Simulation summary

| Crystal | Symmetry | Functional | Remark | Result |
|---|---|---|---|---|
| In2GeTe4 | I-42m | r2SCAN+rVV10 | elastically unstable | density 5.40 g/cm³ |
| orthorhombic Sr2CdAsP | Cmc2_1 | r2SCAN+rVV10 | - | distance to the next valence band 0.08 eV |
| Cs3Ag3Bi2 | R-3m | r2SCAN+rVV10 shifted to the HSE06 gap | - | refractive index at 589 nm (across c) 3.84; refractive index at 589 nm (along c) 4.50 |
| BaCu2Zn9 | I41/amd | r2SCAN | - | unscreened plasma energy of free electrons 3.83 eV; least unscreened plasma energy over polarisations 2.99 eV; lowest plasmon 11.60 eV; plasmonic quality −ε1/ε2 at 633 nm 0.38; sunlight absorbed by an opaque piece 31 %; daylight through a 10 nm film 15 % |
| tetragonal CaTiVIr2 | I-4m2 | r2SCAN | - | shear modulus 47.1 GPa; Young's modulus 128 GPa; Poisson ratio 0.36; density 9.30 g/cm³; hydrostatic bulk modulus 149 GPa; universal anisotropy index 0.31 |
| triclinic SrCa7Mn6Ti2O23 | P1 | r2SCAN+U | - | magnetisation 0.54 T; spin polarisation at Fermi level 100 % |
| rhombohedral LuCd2SbO6 | R3 | r2SCAN shifted to the HSE06 gap | - | onset of direct absorption at 1 per μm 3.84 eV; computed onset above band gap 0.42 eV; onset of direct absorption at 10 per μm 4.66 eV; direct absorption at 589 nm 0.00 per μm; efficiency of an ideal solar cell 0.5 μm thick by direct absorption 0.4 % |
| Nb2Mo | I4/mmm | r2SCAN | - | colour CIELAB (L*) 81; colour CIELAB (a*) 2; colour CIELAB (b*) -2; colour CIELAB (C*) 3 |
| Y6RhGa2 | P-62m | r2SCAN | - | bulk modulus 65 GPa |
| monoclinic Zr4Nb2C3Sb3 | C2/c | r2SCAN | - | resistivity times mean free path along worst axis 24.3 ×10⁻¹⁶ Ω m² |
| hexagonal MgSe | P6_3/m | r2SCAN+rVV10 | - | elastic constant (C11) 49.0 GPa; elastic constant (C12) 27.4 GPa; elastic constant (C13) 31.3 GPa; elastic constant (C33) 63.2 GPa; elastic constant (C44) 8.9 GPa |
| monoclinic La2NI3 | C2/m | r2SCAN+rVV10 | - | hole density of states mass 8.1 m_e; effective density of valence states at 300 K 5.8e+20 per cm³; distance to the next valence band 0.02 eV |
| rhombohedral Na2Hg(CO3)2 | R-3 | HSE06 | - | computed band gap 3.39 eV |
| monoclinic C2H8Cl2CuN4 | C2/c | r2SCAN+rVV10 | - | elastic constant (C11) 24.8 GPa; elastic constant (C12) 12.0 GPa; elastic constant (C13) 10.5 GPa; elastic constant (C22) 33.9 GPa; elastic constant (C23) 10.6 GPa; elastic constant (C33) 24.6 GPa |
| tetragonal LaPd6In | P4/mmm | r2SCAN | - | states at the Fermi level 0.36 per eV per atom |
| tetragonal ScCo4Zn8 | I4/mmm | r2SCAN | - | magnetisation 0.38 T; spin polarisation at Fermi level 6 % |